Calculated properties

[HISS] V_O near the HfO2/Si(001) interface, 3.2 Å into the amorphous HfO2 from interface 2, the lower (001) face of Si against HfO2, at a site bonded to 3 Hf, Fermi level at the VBM of Si, against O2 molecules (remark: one site in one model; not checked against measurements): formation energy (charge +1) = 5.78 eV, formation energy (charge 0) = 7.03 eV
[r²SCAN ΔSCF on r²SCAN+rVV10 geometries] Si-terminated bare CoSi2(111) surface (outermost trilayer Si-Co-Si), surface Co atom (bonded to 7 Si, and to Ga of the adsorbate; 0.6 Å below the adsorbate-free surface's top heavy atom) beside reacted GaEt3 (split into C4H10Ga (on Co and Si) and C2H5 (on Si)), adsorption density 0.91 nm⁻² (remark: its lab check passed, but had no case like this; its calibration, in a metal, may not carry over; other products may be lower): core-level Co 2p3/2 binding energy (from the Fermi level, calibrated to one measured line) = 778.33 eV
[ωB97X-D3(BJ)] gaseous HfCl3(OPh)⁻, doublet, anion of: trichloro(phenoxo)hafnium: Hirshfeld charge on the Hf atom = 0.43 e, Hirshfeld charge on each Cl atom = -0.34 e, Hirshfeld charge on the phenoxo ligand = -0.40 e, Hirshfeld spin population on the Hf atom = 0.85, Hirshfeld spin population on each Cl atom = 0.03, Hirshfeld spin population on the phenoxo ligand = 0.04
[r²SCAN+rVV10] amorphous Al2O3 with 7.2 OH/nm², reaction MoCl5 → MoCl4* + Cl* at a full inhibitor layer of hexanethiol (bound by HexSH + OH* → C6H13S* + H2O; 4.5 per nm²), in-plane cell area 1.11 nm² (remark: not checked against measurements; a higher saddle may lie on the way; a surface atom is drawn up, over an unknown barrier; an unconfirmed saddle; one patch of a glass that a learned potential made; the slab has a lower form): transition-state energy (relative to the separated reactants) = 1.00 eV, activation barrier (from the adsorbed state) = 1.54 eV, shift of the transition-state energy by the inhibitor (inhibited less uninhibited surface, each at its best site) = 2.76 eV
[rev-vdW-DF2] CH3CHO* on Al/Co-terminated CoAl(110): shortest bond from adsorbate C to surface Co = 2.03 Å, shortest bond from adsorbate H to surface Co = 1.60 Å, shortest bond from adsorbate O to surface Al = 1.91 Å, shortest bond from adsorbate O to surface Co = 2.02 Å, longest C-H bond length within the adsorbate = 1.26 Å, C-C bond length within the adsorbate = 1.52 Å
[ωB97M-V//ωB97X-D3(BJ)] the gas-phase ion-pair formation e⁻ + InF2I → InFI⁺ + F⁻ + e⁻ (remark: not checked against measurements): thermochemical threshold energy at 0 K = 9.11 eV
[a collision-limit estimate on r²SCAN-D4//PBE0-D3(BJ) with Lindemann falloff] gas-phase reaction Al(CH3)F2 → AlF2 + CH3 (remark: not checked against measurements): log10 of an upper bound on the rate constant in s⁻¹ (300 °C, in 100 Pa of N2) = -12.9
[hybrid DFT (HSE06)] cubic perovskite TiSrO3, zinc-for-titanium substitution (Zn_Ti): distance from the Zn atom to its nearest neighbour, O (charge +2) = 1.92 Å, displacement of the Zn atom from the lattice site (charge +2) = 0.20 Å, distance from the Zn atom to its nearest neighbour, O (charge +1) = 1.89 Å, displacement of the Zn atom from the lattice site (charge +1) = 0.30 Å, distance from the Zn atom to its nearest neighbour, O (charge -2) = 2.05 Å, displacement of the Zn atom from the lattice site (charge -2) = 0.00 Å
[DD-r²SCAN] 4H-SiC, carbon-hydrogen pair (C_i–H_i), energetically preferred configuration in each charge state (remark: not checked against measurements): relaxation volume (charge 0) = 14.5 Å³, slope of the formation energy with tensile biaxial strain in the (001) plane (charge 0) = -416 meV/%, slope of the formation energy with tensile strain under uniaxial stress along [100] (charge 0, minimum over orientations) = -223 meV/%, slope of the formation energy with tensile strain under uniaxial stress along [100] (charge 0, maximum over orientations) = -52 meV/%
[LC-ωPBE-D3(BJ)/SMD//B3LYP-D4] the aqueous cleavage of the Si-O bond of Si(OH)2F-OSi(OH)3 (a cluster model of SiO2) by H3PO4 with H3O⁺, 3 further explicit waters, etchant at 1 mol/L, its parts already together, an alternative to the lowest path found, associative path (remark: this method missed its lab check): Gibbs energy barrier at 25 °C (largest rise from the reactants or any minimum reached first) = 51.8 kJ/mol
[RPBE at r²SCAN's lattice] wurtzite GaN (P63mc), nitrogen-nitrogen pair (N_i–N_i), charge +2, Cs symmetry, local vibrational mode: the 3rd highest of 8 found about its light atoms, mainly a stretch of N-N (remark: the defect has a further local mode, which wasn't calculated): harmonic wavenumber = 1128 cm-1
[LAK on r²SCAN geometries] amorphous multicomponent oxide with In, Ga and Zn cations in a mole ratio of 4:2:3, O atom (bonded to 1 In and 2 Ga; 2.94 Å from the defect) at an O vacancy (charge 0; the missing O was bonded to 1 In, 1 Ga and 1 Zn; nearest metals In at 1.4 Å, Zn at 1.9 Å, Zn at 2.7 Å, Ga at 3.1 Å and In at 3.4 Å) (remark: such values missed their lab check; a learned potential made the glass): quadrupole coupling C_Q of ¹⁷O = 4.33 MHz
[optB88-vdW on rev-vdW-DF2 geometries] clean Cu(111), ordered monolayer of the amine C4H11N (R-NH2 → RNH2*, R = butyl), coverage 5.21 molecules nm⁻², 2 per surface cell (remark: not checked against measurements; noisy by about 0.05 eV): work function of the uncoated surface = 5.08 eV
[optB88-vdW//rev-vdW-DF2] C2H4* → CH2CH* + H* on Ni(111) (remark: the same calculation in rev-vdW-DF2 missed its lab check): activation barrier from the adsorbed reactant = 0.66 eV, energy of the transition state relative to the gas-phase reactant = -0.35 eV
[PBEsol on r²SCAN geometries] CdTe (F-43m), Se substituting for Te at an intrinsic stacking fault (ISF) on (111), charge state 0 (remark: not checked against measurements): segregation energy (on the site nearest the fault plane, negative if bound) = 0.001 eV, segregation energy (on the lowest site near the fault, negative if bound) = -0.001 eV
[HSE06 on r²SCAN geometries] amorphous multicomponent oxide with In, Ga and Zn cations in a mole ratio of 4:1:1, In atom (bonded to 5 O; to 6 O without the defect; 2.40 Å from the defect) at an O vacancy (charge 0; the missing O was bonded to 2 In and 2 Ga; nearest metals Ga at 1.5 Å, Ga at 1.7 Å, In at 2.3 Å, In at 2.4 Å and Ga at 3.4 Å) (remark: such values missed their lab check, which had only other elements; a learned potential made the glass; the structure isn't a minimum in HSE06): quadrupole coupling C_Q of ¹¹⁵In = 263 MHz
[B3LYP-D4/C-PCM] SiH2(OH)-Ge(GeH3)3 cluster model of SiGe at the first transition state of silicon–germanium bond scission by HF2⁻ in water, 3 further explicit waters, etchant at 1 mol/L, associative path; at this point: Si-F forms and 2 H transfers: Si-Ge distance (bond to the leaving group) = 2.392 Å, magnitude of the imaginary frequency = 243 cm-1, Si-F distance (forming bond) = 2.389 Å, angle between the forming bond and the bond to the leaving group = 81 degrees
[r²SCAN on PBEsol geometries] Ru (P63/mmc), hafnium solute on a ruthenium site at an edge ⟨a⟩ dislocation on the basal plane, b = 1/3⟨11-20⟩, line direction ⟨1-100⟩, slip plane (0001), one defect per 9.3 Å of dislocation line (remark: this method missed its lab check in other metals): binding energy to the dislocation (positive if they attract) = 1.97 eV
[DD-PBE0 on HSE06 geometries] baddeleyite-type HfO2, tungsten in an interstitial position (W_i), charge -3, spin 1/2, about C1 symmetry, nucleus: Hf with 7 O at 2.06 to 2.35 Å and 1 W at 2.73 Å, 2.73 Å from the atom with the most spin (remark: hardly checked against measurements for such a metal; this charge is never the stable one; the isotropic part lacks core polarization): isotropic ¹⁷⁷Hf hyperfine coupling a = 24.3 MHz, axial ¹⁷⁷Hf hyperfine coupling b (A∥ = a + 2b) = 2.10 MHz
[r²SCAN+rVV10] Cu2O(100) with 5.6 bridging OH/nm² (model of native copper oxide), trimethoxy(propyl)silane adsorbed, in-plane cell area 1.43 nm²: shortest distance from the molecule's O to the surface's H = 1.79 Å, net Bader charge of the adsorbed molecule = -0.01 e
[LAK on r²SCAN geometries] Si:Tl (Fd-3m, [Tl] = 7.7×10²⁰ cm⁻³, 1.56% of Si sites), periodic dopants in charge state q = 0, undoped lattice parameters from r2SCAN, w/o SOC (remark: the same calculation in HSE06 missed its lab check): calculated change in the band gap (undoped host with as many holes in jellium) = 0.016 eV, optical effective mass (undoped host with as many holes in jellium) = 0.382 m_e, unscreened plasma energy (undoped host with as many holes in jellium) = 1.67 eV
[r²SCAN + T-matrix and Boltzmann transport] wurtzite AlN, oxygen in an interstitial position (O_i), 1×10²⁰ defects per cm³ in the +1 charge state, 1 unpaired spin each, without phonon-carrier scattering, isotropic average (remark: this method missed its lab check on dopants that give free carriers; the defect's scattering is probably a little low; leaves out scattering by the defect's spin or reorientation): lattice thermal conductivity at 300 K (with only the defect's force-constant change, as if it had no mass) = 204 W/(m K)
[harmonic transition-state theory on optB88-vdW//rev-vdW-DF2] SiFI2(ads) → SiFI(ads) + I(ads) on Si-terminated tetragonal WSi2(112) (remark: the same calculation in rev-vdW-DF2 missed its lab check on barriers; the surface itself rearranges): log10 of the forward rate constant in s⁻¹ (200 °C) = 12.3, log10 of the forward rate constant in s⁻¹ (300 °C) = 12.4, log10 of the forward rate constant in s⁻¹ (400 °C) = 12.4, log10 of the backward rate constant in s⁻¹ (300 °C, per site at unit coverages) = 8.9
[DFT (LDA)] germanium-doped ZrO2 in the polar Pca2_1 phase, Ge on 6.25% of cation sites, ε_biax = -1%, (111) film, one Zr30Ge2O64 SQS, monodomain, axes: 1 long, 3 along P (P = 0 in fluorite) (remark: not checked against measurements): elastic constant C44 = 81 GPa, elastic constant C55 = 80 GPa, elastic constant C66 = 118 GPa
[RPBE//rev-vdW-DF2] an adlayer of NO on Ru/Si-terminated CsCl-type RuSi(110), 0.97 nm² cell (remark: not checked against measurements; at best metastable in rev-vdW-DF2; a forced packing, past saturation): mean adsorption energy per adsorbate (negative if bound) (16.5 per nm²) = 0.17 eV
[DFT (PBEsol)] coherently strained Rh on Pd(100) (remark: the same calculation in r2SCAN+rVV10 missed its lab check on wetting): energy per atom to add monolayer 1 from the unstrained bulk metal (negative if it wets) = 0.60 eV, energy per atom to add monolayer 2 from the unstrained bulk metal = -0.09 eV, energy per atom to add monolayer 3 from the unstrained bulk metal = -0.01 eV, change in surface energy from the first monolayer, against the bulk metal = 1.28 J/m², binding energy per atom of the first monolayer against free atoms (positive if bound) = 6.07 eV, energy per atom to bury the first monolayer under the substrate's top layer = -0.41 eV
[r²SCAN+rVV10] Co(0001) surface with an adatom, reaction Co(HCOO)* → Co(HCOO)(g) at the added Co atom (originally bonded to 3 Co), 1.31 nm² slab cell (remark: not checked against measurements; a state may be metastable): desorption energy of the etch product = 4.51 eV
[DFT (r2SCAN)] amorphous In-Zn oxide (In:Zn = 2:1), In atom (bonded to 5 O; to 6 O without the defect; 3.28 Å from the defect) at interstitial H (charge -1; as H on metal; nearest metals Zn at 1.7 Å, In at 1.8 Å, Zn at 3.0 Å, In at 3.2 Å and In at 3.3 Å) (remark: such values missed their lab check, which had only other elements; a learned potential made the glass; usually not the lowest form at this charge): quadrupole coupling C_Q of ¹¹⁵In = -252 MHz, field-gradient asymmetry η = 0.37
[ωB97X-D3(BJ)] gaseous TiCl3(NC4H8)⁻, doublet, anion of: trichloro(pyrrolidino)titanium: Hirshfeld charge on the Ti atom = 0.30 e, Hirshfeld charge on each Cl atom = -0.34 e, Hirshfeld charge on the pyrrolidino ligand = -0.27 e, Hirshfeld spin population on the Ti atom = 0.91, Hirshfeld spin population on each Cl atom = 0.02, Hirshfeld spin population on the pyrrolidino ligand = 0.01
[DFT (r2SCAN)] amorphous multicomponent oxide with In, Ga and Zn cations in a mole ratio of 1:2:1, O atom (bonded to 2 In and 2 Ga; 2.99 Å from the defect) at interstitial H (charge +1; as a hydroxyl; nearest metals In at 2.5 Å, Ga at 2.5 Å, In at 2.6 Å, Ga at 3.0 Å and Ga at 3.0 Å) (remark: not checked against measurements; a learned potential made the glass; includes a lasting rearrangement of the glass; without the cell's charged background, about 0.2 eV higher per unit of positive charge; with the core hole its sign may differ): initial-state O 1s binding-energy shift (relative to its element's mean in the defect-free film) = 0.46 eV, initial-state O 1s binding-energy shift (relative to the same atom without the defect) = 0.18 eV
[r²SCAN+rVV10//rev-vdW-DF2] surface reaction AlH2Br* → AlH2* + Br* on the Al-terminated γ-TiAl(110) surface (remark: this method puts whole depositions too far uphill; a bond is so stretched that an adsorbate may be little more than its pieces; the slab's lower magnetic state isn't used): reaction energy (each species adsorbed separately) = 0.48 eV
[r²SCAN+rVV10] MeCHO adsorbed on Si(100)-(2×1), with one Cl on each dimer atom, coverage 0.85 per nm², reacted: its O on 1 Si, 1 of its C on 1 Si, inserted into a surface bond, and in the surface 1 Si-Si bond opened (remark: not checked against measurements; other products may be lower): reactive adsorption energy from the gas (negative if exothermic) = -1.10 eV